HISS predicts that a Ga atom occupying an In lattice site paired with a vacancy on the In sublattice in bixbyite indium sesquioxide (Ia-3, No. 206) (6-fold O-coordinated In site (mean distance 2.18 Å) and 6-fold O-coordinated In site (mean distance 2.19 Å), total magnetic moment 1 μB for q = -2 and 0 μB for q = -3, metastable configuration for q = -2) (remark: one charge is never the lowest (negative U); such values missed their lab check) has a vertical optical transition energy for electron ionization at q = -3 of 2.55 eV. DFT-r2SCAN gives a N atom occupying an O lattice site in ordered Hf0.5Zr0.5O2 (Pc, No. 7) (O position, neighbour shell 2 Hf + 2 Zr averaging 2.19 Å, spin moment 0 μB at q = +5, 1 μB at q = +4, metastable at q = +5) (remark: it has rearranged away from the named sites; one charge is never the lowest (negative U); an unsure charge correction; one charge would lose its carrier to a band; a lower structure may be missing; the host also self-traps holes; such energies were too low in their lab check) an E_abs for hole photoemission to the valence band from q = +5 (vertical) of 0.79 eV. DD-r2SCAN predicts that Ca on Hf's site next to a vacancy of O in monoclinic HfO2 (P21/c) (on the O site with 3 Hf neighbours at a mean 2.08 Å, net spin 1 μB at charge +1 and 0 μB at charge 0) (remark: one charge is never the lowest (negative U); the host also self-traps holes; such values missed their lab check) has an E_abs for hole photoemission to the valence band from q = +1 (vertical) of 2.52 eV. DFT-r2SCAN predicts that a Ni atom occupying an Y lattice site in bixbyite yttrium(III) oxide (Y site with 6 O ligands, mean bond length 2.28 Å, net spin moment 0 μB when the charge is +1 and 1 μB when it is 0) (remark: a lower electronic state was found; the host also self-traps holes; such energies were too low in their lab check) has an E_abs for hole photoemission to the valence band from q = +1 (vertical) of 2.15 eV.